AlN (aluminum nitride) (-2% biaxial strain in the (0001) plane) was studied in PBEsol, where its lowest optical phonon at the zone centre (negative if imaginary) equals 226.5 cm⁻¹ and its mean electronic relative permittivity equals 4.527. Experiment gives unstrained AlN (P63mc) an electronic permittivity of 4.6.

Zr3HfSi4 (Pm) was studied in PET-OMAD-S (machine-learned potential), where its lowest optical phonon at the zone centre (negative if imaginary) equals 122.7 cm⁻¹.

Within PBE, pyrite-type osmium diselenide is found to have a lowest optical phonon at the zone centre (negative if imaginary) of 116.2 cm⁻¹.

PbSi2C3 (Imm2) (+2.4% uniaxial strain along [010]) was studied in PET-MAD-S 1.6+D3(BJ) (machine-learned potential), where its lowest optical phonon at the zone centre (negative if imaginary) equals 157.1 cm⁻¹.

InN (indium nitride) was studied in vdW-DF-cx, where its lowest optical phonon at the zone centre (negative if imaginary) equals 79.36 cm⁻¹.

In7P5As2 (Imm2) (Imm2 order with 29% unlike pairs) was studied in PET-OMat-S (machine-learned potential), where its lowest optical phonon at the zone centre (negative if imaginary) equals 39.38 cm⁻¹.

Within r2SCAN, WC-type molybdenum phosphide (+2% biaxial strain in the (10-10) plane, other dimensions held) is found to have a lowest optical phonon at the zone centre (negative if imaginary) of 361.8 cm⁻¹.

Within PBE, LuAl3O6 (R3) is found to have a lowest optical phonon at the zone centre (negative if imaginary) of 150.4 cm⁻¹.

PtIrMoW (Pmm2) was studied in PBE, where its lowest optical phonon at the zone centre (negative if imaginary) equals 104.0 cm⁻¹.

tetragonal rutile tin dioxide (+1.5% uniaxial strain along [100], other dimensions held) was studied in PBEsol (remark: doubtful), where its lowest optical phonon at the zone centre (negative if imaginary) equals 115.0 cm⁻¹.

TiNa4P2O9 (Cmme) (+2% uniaxial strain along [001]) was studied in PET-OMAD-S (machine-learned potential), where its lowest optical phonon at the zone centre (negative if imaginary) equals -99.12 cm⁻¹.

VCdO2Se (P4/mmm) was studied in PET-OMat-S (machine-learned potential), where its lowest optical phonon at the zone centre (negative if imaginary) equals -165.8 cm⁻¹.